Calculated properties

r2SCAN molecular dynamics gives the recoil ejection of GeCl from the surface of Ge(111):Cl (1 Cl on each outermost Ge) (kick along the outward normal to the group GeCl as a whole, which has 3 Ge-Ge bonds to the surface and whose Ge lies 2.16 Å below the highest atom, 1.25 nm² cell at 0 K, one trajectory after a recoil of 5.81 eV) a maximum attractive force on the departing GeCl of 3.27 eV/Å, a GeCl displacement along the outward normal at peak force of 1.04 angstrom, an ejection angle from the surface normal as the GeCl clears the surface of 6 deg, a parallel kinetic energy E_∥ of GeCl on clearing the surface of 0.01 eV, an E_kin (rot. + vib.) of the outgoing GeCl as it escapes the surface of 0.03 eV and a kinetic energy E_k of the slab as the GeCl comes free of the surface of 0.93 eV.